Calculated properties

gaseous Ni(CO)2(PH3) (name: dicarbonyl(phosphine)nickel) was studied in G0W0@ωB97X-D3(BJ)//ωB97X-D3(BJ) (remark: not checked against measurements), where its ionisation energy of occupied level 7, counted from the highest, degenerate levels grouped equals 14.4 eV, its ionisation energy of occupied level 8, counted from the highest, degenerate levels grouped equals 14.4 eV, its ionisation energy of occupied level 9, counted from the highest, degenerate levels grouped equals 15.5 eV, its ionisation energy of occupied level 10, counted from the highest, degenerate levels grouped equals 18.6 eV, its ionisation energy of occupied level 11, counted from the highest, degenerate levels grouped equals 21.6 eV and its ionisation energy of occupied level 12, counted from the highest, degenerate levels grouped equals 34.5 eV.
EtCp adsorbed on Al-terminated NiAl(100) was studied in rev-vdW-DF2, where its shortest C–Al bond length between adsorbate and surface equals 2.03 angstrom and its max. C-C bond length (adsorbate) equals 1.58 angstrom.
Within BEEF-vdW on rev-vdW-DF2 geometries, an ordered monolayer of the phosphonic acid C18H39O3P (R-PO(OH)2 → RPO3* + H2, R = octadecyl) on clean Ir(111) single-crystal surface (Γ = 3.93 molecules nm⁻², 1/cell) (remark: not checked against measurements; a thicker slab probably binds a little more strongly) is found to have a ΔE_rxn per molecule (vs uncoated surface + gas, negative if favourable) of -1.64 eV.
the aqueous half-reaction [Cu(NO3)3(H2O)2]⁻ + e⁻ ⇌ [Cu(NO3)3]²⁻ + 2 H2O (ligand, in any protonation state: nitrate) was studied in PBE0-D3(BJ)/SMD//B3LYP-D4 with no outer waters and a literature proton hydration energy (remark: the same calculation in ωB97M-V/SMD missed its lab check; the method's mean absolute error on like measurements is 0.38 V), where its standard reduction potential vs. SHE equals 0.31 V.